{"formula": "W2CoRh", "sg": "Pmm2, no. 25", "xc": "vdW-DF-cx", "density of states within about 0.2 eV of the Fermi level [states/eV per atom]": 0.813, "mean Fermi velocity [10⁵ m/s]": 4.337, "Drude plasma energy (mean over directions) [eV]": 5.970, "resistivity times mean free path, ρλ (mean over directions) [10⁻¹⁶ Ω m²]": 7.073}
{"formula": "Y2BiTe", "sg": "R-3m", "xc": "PBEsol+SOC", "density of states within about 0.2 eV of the Fermi level [states/eV per atom]": 0.433}
{"formula": "SrMg2Ag4", "sg": "I4/mmm, no. 139", "xc": "GGA-PBEsol", "remark": "doubtful", "density of states within about 0.2 eV of the Fermi level [states/eV per atom]": 0.336}
{"formula": "La3CoSn", "sg": "Pm-3m", "case": "-0.8% biaxial strain in the (111) plane", "xc": "DFT-LDA", "density of states within about 0.2 eV of the Fermi level [states/eV per atom]": 0.756, "energy relative to the unstrained cell [meV/atom]": 1.324, "mean in-plane stress, positive in tension [GPa]": -0.939}